First-principles data

Q: What does r2SCAN give for Nb substituting for Sn in CdSnO3 in Pnma (1 in 8)?
A: The lattice constant a is 5.615 angstrom, the unit cell dimension b is 7.924 angstrom, the unit cell dimension c is 5.492 angstrom, the mean dopant-site bond length (CN = 6) is 2.006 angstrom and the relative change in volume per atom is 0.828 %.

Q: What does HSE06 give for WNbGe2Si2 in P4mm?
A: The near-Fermi-level density of states (DOS, window half-width ≈ 0.4 eV) is 0.210 states/eV per atom.

Task: estimate the r2SCAN result for a neutral vacancy on the Ga sublattice in GaTa5B2 in Fmmm (32-atom simulation cell).
Answer: near-Fermi-level density of states (DOS, window half-width ≈ 0.4 eV) 0.532 states/eV per atom

Q: What does HSE06 give for TaCrC2 in P4/mmm?
A: The magnetic moment is 0.66 μB/atom.

Q: What does r2SCAN+rVV10 give for a (110)-oriented surface of Ni2HfTe3 in C2/m (11.2-Å-thick slab)?
A: The vacuum work function is 4.78 eV.

Task: estimate the PBEsol result for Cu2LuO4 in I41/a.
Answer: near-Fermi-level density of states (DOS, window half-width ≈ 0.4 eV) 0.402 states/eV per atom, spin polarization near the Fermi level 27.37 % and largest atomic spin magnetic moment 0.227 μ_B

Task: estimate the r2SCAN result for a (100)-oriented surface of Ni4MnGe in C2/m (7.5-Å-thick slab).
Answer: magnetic moment 0.96 μB/atom

Task: estimate the r2SCAN+SOC result for Ca2AgCu3P4 in P-4m2 (remark: doubtful: it includes the strain energy of another functional's geometry).
Answer: formation enthalpy -0.55 eV atom⁻¹

Task: estimate the HSE06 result for a Co-for-Pd substitution (site 1 of 3) in InPd4Sr2As3 in C222 (substitution level 1/12).
Answer: substitution energy 0.36 eV

Task: estimate the r2SCAN result for a neutral vacancy on the Al sublattice (next to 12 Al) in Al7Ti in Fm-3m (32-atom simulation cell).
Answer: average displacement of first-nearest-neighbor atoms away from the defect site -0.011 angstrom and largest displacement magnitude among host-lattice atoms 0.011 angstrom

Q: What does HSE06 give for a (010)-oriented surface of GeSi5 in Pmn21 (d_slab = 11.6 Å, hydrogen termination)?
A: The conduction band minimum below the vacuum level is 3.51 eV.

Q: What does r2SCAN+SOC give for a (10-11)-oriented surface of Rh3W in P63/mmc (15.9-Å-thick slab)?
A: The vacuum work function is 4.64 eV.